DFT results

the reaction acac* + CH3OH* → Hacac* + CH3O* on Mo(321), Hacac: acetylacetone (enol), acac: acetylacetonate | rev-vdW-DF2 (remark: this method missed its lab check) | E_act vs. separately adsorbed reactants: 0.43 eV